DFT results

The band of the O-H stretch of OH bonded to Hf (one mode per cell) at the reacting site after the step Hf-O-H* + AlMe3 → Hf-O-AlMe2* + CH4 (earlier: HfCl4 binds at O-H and loses Cl as HCl, then H2O replaces the grafted group's Cl with OH, releasing HCl (three times)) on hydroxylated α-cristobalite SiO<sub>2</sub>(101) (single silanols, 4.9 OH/nm²) (1.6 nm² surface cell) was studied in r2SCAN+rVV10 (remark: not checked against measurements; the product may have lower forms), where its IR intensity per cell from the dynamic dipole normal to the surface equals 32 km/mol.